Computed values

CoSb2S2O4F12 (001) (P-1), F termination above F and O, from the bulk band edges by r2SCAN+U+rVV10 -> ionization energy 8.67 eV
boron nitride (P63/mmc), cobalt diffusing interstitially, hexagonal, q=0, unpaired electrons: 1 by HSE06 -> migration barrier (within the (0 0 1) plane) 0.04 eV
uranium nitride bromide (P4/nmm), neutral bromine vacancy defect (VBr), under bromine-rich conditions by r2SCAN+rVV10 -> formation energy 3.45 eV
PbSe0.886Te0.114 (Fm-3m), random substitutional alloy by r2SCAN+rVV10 -> formation energy -0.64 eV per atom
yttrium oxyfluoride, nitrogen diffusing interstitially, rhombohedral, q=-3 by RPA+ on r2SCAN's orbitals (remark: In r2SCAN a form with the displaced host atom further from the guest, or the host further rearranged, lies up to 0.5 eV below the lowest compact form; In r2SCAN the search met a form with two or more host atoms on other elements' sites, 1.3 eV under the path's top; this method missed its lab check) -> migration barrier (within the (0 0 1) plane) 2.30 eV
alpha-aluminum trifluoride (10-14), F termination above AlF, from the bulk band edges by r2SCAN -> electron affinity 3.87 eV
Cs3NiF7 (110) (P4/mbm), a half-occupied layer of Cs2F2 termination above Cs by r2SCAN+U -> surface energy 0.23 J/m²
Y3Ge4 (Cmcm), isolated P impurity by r2SCAN (remark: it replaces Ge) -> heat of solution at saturation 0.73 eV, change of volume -3.7 Å³ per solute atom